DFT results

## SrRuO3 in No. 140, -1% biaxial strain in the (001) plane
PBE results
strain normal to the (001) plane: 0.842 %

## SrTiRu2Si2 in No. 99
MACE-MPA-0 (machine-learned potential) results
elastic constant C44: 11.99 GPa
Poisson's ratio (Hill average): 0.324
longitudinal speed of sound in a polycrystal: 4.430 km/s
transverse speed of sound in a polycrystal: 2.263 km/s
elastic Debye temperature: 277.8 K

## Mo2CuNiAl8 in P4/mmm, -3.6% biaxial strain in the (100) plane, other dimensions held
r2SCAN results
density of states within about 0.4 eV of the Fermi level: 0.183 states/eV per atom
energy relative to the unstrained cell: 44.09 meV/atom
mean in-plane stress, positive in tension: -12.32 GPa

## FeTeS in No. 31
PBE results
calculated band gap: 0.37 eV